Computed values

We ran SevenNet-0 (machine-learned potential) on the point defect In_Cd in tetragonal CdCs₃Cl₅ (I4/mcm, #140) (1 in every 4 substituted) and found that its substitutional energy is 0.16 eV.
We ran vdW-DF-cx on the point defect Cu_Zn (site 5 of 6) in monoclinic Zn₆STe₅ (Pm, #6) (1 in every 12 substituted) (remark: doubtful: it includes the strain energy of another functional's geometry) and found that its substitutional energy is 0.98 eV.
We ran r2SCAN on the point defect Ag_Mg in rhombohedral MgCaLi₂Cl₆ (R3, #146) (1 in every 4 substituted) and found that its substitutional energy is 5.36 eV.
When the point defect Ga_Al (next to 6 Al and 6 Nb) in tetragonal Al₅Nb₃ (P4/mmm, #123) (1 in every 20 substituted) is calculated with PBEsol, the substitutional energy is 0.05 eV.
When Sn substituting for As in Na3AlAs2 (Ibam) (1 in 16) is calculated with LDA (remark: doubtful: it includes the strain energy of another functional's geometry), the substitutional energy is 1.99 eV.
We ran PBEsol on the point defect Ge_Tl in trigonal TlPd₂Se₃ (P-3m1, #164) (1 in every 6 substituted) (remark: doubtful: it relaxed to a cell whose proportions differ from the given one's by over 8%) and found that its substitutional energy is 0.79 eV.
When the point defect Ta_Sn in fluorite-type Sn₂Pt (Fm-3m, #225) (1 in every 16 substituted) is calculated with PET-OMat-S (machine-learned potential), the substitutional energy is 0.21 eV.
We ran r2SCAN on the point defect Zn_In (site 1 of 3) in tetragonal Al₂In₅As₇ (I-4m2, #119) (1 in every 10 substituted) and found that its substitutional energy is 0.72 eV.
We ran PBEsol on the point defect Sn_Ir in cubic IrCr₃ (Pm-3n, #223) (1 in every 8 substituted) and found that its substitutional energy is 1.18 eV.
We ran PET-MAD-S 1.6 (machine-learned potential) on the point defect In_Sn in monoclinic SnHf₅Sb₂ (C2/c, #15) (1 in every 4 substituted) and found that its substitutional energy is 0.30 eV.
We ran r2SCAN on the point defect Cl_S (next to 4 Zn) in tetragonal Zn₃Mg₂S₄Se (I-4m2, #119) (1 in every 12 substituted) and found that its substitutional energy is 2.01 eV.
When the point defect Hg_Zn (site 3 of 3) in orthorhombic Zn₃PdBa₄ (Pmm2, #25) (1 in every 12 substituted) is calculated with HSE06, the substitutional energy is -0.73 eV.
When the point defect Co_Ir (next to 6 Al, 4 Ir, 2 Ru and 2 Ti) in orthorhombic Al₄Ir₃Ru₃Ti₂ (Imm2, #44) (1 in every 6 substituted) is calculated with HSE06, the substitutional energy is 1.75 eV.
When the point defect Ge_As (site 2 of 3) in orthorhombic Ga₈PAs₅Sb₂ (Pmm2, #25) (1 in every 10 substituted) is calculated with MS1 (remark: doubtful: it includes the strain energy of another functional's geometry), the substitutional energy is 1.15 eV.
We ran MACE-MPA-0 (machine-learned potential) on the point defect Pb_Mg in tetragonal Pt₂Mg (I4₁/amd, #141) (1 in every 8 substituted) and found that its substitutional energy is 1.86 eV.
We ran MACE-MPA-0 (machine-learned potential) on the point defect Ga_B in monoclinic AlTaB (C2/c, #15) (1 in every 10 substituted) and found that its substitutional energy is 2.34 eV.
We ran LDA on Cd substituting for Ga (site 2 of 3) in InGaN2 (Pm) (1 in 6) (remark: doubtful: it includes the strain energy of another functional's geometry) and found that its substitutional energy is 3.31 eV.
We ran AM05 on As substituting for N (site 1 of 3) in Mg2TiSiN4 (Pmn21) (1 in 16) (remark: doubtful: it includes the strain energy of another functional's geometry) and found that its substitutional energy is 4.26 eV.
When the point defect Sn_In (next to 4 Ga and 8 In) in tetragonal BiGaIn₆ (P4/mmm, #123) (1 in every 24 substituted) is calculated with PBEsol (remark: doubtful: the k-mesh, or the interpolation on it, may be too coarse), the substitutional energy is 0.24 eV.
We ran r2SCAN on the point defect Mn_Co in monoclinic CoLaC₂ (Cc, #9) (1 in every 8 substituted) and found that its substitutional energy is 0.39 eV.
We ran r²SCAN+D3(BJ) on the point defect As_O (site 2 of 2) in triclinic LiC₂HO₂ (P-1, #2) (1 in every 16 substituted) (remark: doubtful: the cell isn't fully relaxed) and found that its substitutional energy is 5.68 eV.
When Te substituting for Sb (site 2 of 3) in SbS (P-3m1) (1 in 18) is calculated with rVV10, the substitutional energy is 1.03 eV.
When V substituting for Hf in Hf2Co6B (P4/mmm) (1 in 8) is calculated with r²SCAN+rVV10 (remark: doubtful), the substitutional energy is 1.09 eV.
We ran SevenNet-l3i5 (machine-learned potential) on the point defect K_Sr in tetragonal PdCoSr₂N (P4/mmm, #123) (1 in every 12 substituted) and found that its substitutional energy is 1.33 eV.